Simulation summary

Crystal  Space group  Theory  R at λ = 450 nm [%]  R at λ = 550 nm [%]  R at λ = 633 nm [%]  R at λ = 650 nm [%]
tetragonal Ca2 Ga4 Pd3 Si1  P$\bar{4}$m2, tetragonal  r2SCAN  50  59  65  66
Cr3GaC2  P63/mmc  r2SCAN  44  47  48  49
tetragonal Ca1 Hf1 Pt2  P4/mmm, tetragonal  r2SCAN  38  51  61  62
tetragonal Pa1 Pu1 Se4  P4/mmm, tetragonal  r2SCAN+rVV10  31  38  41  41
cubic Au1 In1 Pd1 Zn1  F$\bar{4}$3m, cubic  r2SCAN  48  44  62  76
tetragonal Rh2 Sr1 Zn2  I4/mmm, tetragonal  r2SCAN  46  54  60  60
rhombohedral Au1 In2 Li8  R$\bar{3}$m, rhombohedral  r2SCAN  60  80  81  81
monoclinic Pt3 Rh1 Ta1  C2/c, monoclinic  r2SCAN  58  55  56  56
hexagonal C2 Sb1 Si1 Ti4  P$\bar{6}$m2, hexagonal  r2SCAN  41  50  49  49
tetragonal Ag1 Pd5 Sb1  P4/mmm, tetragonal  r2SCAN  56  56  59  60
tetragonal Ca1 Ni1 Rh1 Si2  I$\bar{4}$m2, tetragonal  r2SCAN  42  45  53  54
tetragonal Ge3 Ni1 Y1  I4mm, tetragonal  r2SCAN  59  60  62  63